Calculated properties

1. KBe2B2O4(BO3) [Pmn21]: r2SCAN meta-GGA distance between the nearest boron and oxygen atoms 1.32 Å, distance between the nearest beryllium and oxygen atoms 1.57 Å, distance between the nearest potassium and oxygen atoms 2.73 Å
2. Cu2MnPaO6 [P1]: r2SCAN+U ΔEf -2.1 eV per atom
3. Cs2OsCl6 [Fm-3m]: r2SCAN+rVV10 fully spin-polarised energy range at the top of the valence band 0.48 eV, onset of opposite-spin states above the bottom of the conduction band 1.56 eV
4. K3Cu2PdF9 [P4/mmm]: r2SCAN+U convex hull distance ΔE_hull 21 meV atom⁻¹, crystallographic density Dx 4.15 g/cm^3
5. Ca2MnWO6 [R3]: r2SCAN+U magnetization M 0.0 μB per atom
6. Bi6Ti3MoO18 [P1]: r2SCAN meta-GGA C11 179 GPa, C12 9.7 GPa, C13 58.0 GPa, C22 146 GPa, C23 42.3 GPa, C33 106 GPa
7. PbCu2(TeO3)2Cl2 [P21]: r2SCAN meta-GGA convex hull distance ΔE_hull 0.0 meV atom⁻¹, cohesive energy of the solid 3.74 eV per atom, crystallographic density Dx 5.73 g/cm^3, energy of formation including the spin-orbit interaction -1.024 eV per atom
8. MgNiAl3 [P21/m]: r2SCAN meta-GGA C_abs/V of a small sphere in water (400–700 nm) 11 μm²/μm³, C_abs/V of a small sphere in water (700–1350 nm) 3.7 μm²/μm³
9. LiN2HO6 [C2/c]: r2SCAN meta-GGA convex hull distance ΔE_hull 56 meV atom⁻¹, cohesive energy of the solid 3.74 eV per atom, crystallographic density Dx 2.01 g/cm^3
10. manaksite (KNaMnSi4O10): r2SCAN+U average Bader charge of K 0.89 e, average Bader charge of Na 0.90 e, average Bader charge of Mn 1.56 e, average Bader charge of Si 3.33 e, average Bader charge of O -1.67 e
11. K3TaS4 [Pnma]: r2SCAN+rVV10 shifted to the HSE06 gap n(0) 2.02, ε∞ 4.10, index of refraction at 589 nm 2.12, double refraction at long wavelengths 0.023, birefringence at a wavelength of 589 nm 0.028, Abbe coefficient 14
12. Ni2GaSe3 [Cc]: r2SCAN meta-GGA d ln μ/d ln V of the magnetic moment μ 1.10, bulk modulus 63.7 GPa
13. skutterudite Sn3Ir2S3 [R-3]: r2SCAN meta-GGA r2SCAN Eg w/o SOC 0.96 eV
14. TiPd5 [Cmmm]: r2SCAN meta-GGA plasma frequency ωp 4.05 eV, √⟨v_F²⟩ 4.50 ×10⁵ m/s, ρ0λ product 15.1 ×10⁻¹⁶ Ω m², minimum plasma frequency 3.69 eV, largest intraband plasma frequency 4.26 eV, ρ × λ (best axis) 14.0 ×10⁻¹⁶ Ω m²
15. CuMo6Se6 [C2/m]: r2SCAN+rVV10 bare conduction-electron plasma energy Ep 1.41 eV, minimum Drude plasma frequency over polarization directions 0.68 eV, lowest bulk plasmon energy 21.22 eV, percentage of solar radiation absorbed by an opaque slab 59 %, visible light transmittance of a 10 nm film 27 %, energy width ΔE of the hyperbolic window 0.00 eV
16. La4RuBi2 [I4/mmm]: r2SCAN+rVV10 optical reflectivity R at 450 nm 45 %, optical reflectivity R at 550 nm 43 %, optical reflectivity R at 633 nm 40 %, optical reflectivity R at 650 nm 40 %